DFT results

Compound, Space group, Case, Functional, Remark, Principal ⁸⁷Sr hyperfine value (smallest in size) [MHz], Principal ⁸⁷Sr hyperfine value (middle in size) [MHz], Principal ⁸⁷Sr hyperfine value (largest in size) [MHz]
HfZrO4, Pc, "N on O's site next to Sr on Hf's site, polar orthorhombic phase, Hf and Zr in alternate (001) planes, charge +2, spin 1/2, on the O site with 2 Hf and 1 Zr at a mean 2.11 Å, about C1 symmetry, nucleus: Sr with 7 O at 2.26 to 2.79 Å and 1 N at 2.53 Å, part of the defect, 2.53 Å from the atom with the most spin", HSE06 hybrid DFT, the isotropic part lacks core polarization, 0.65, 2.30, 2.45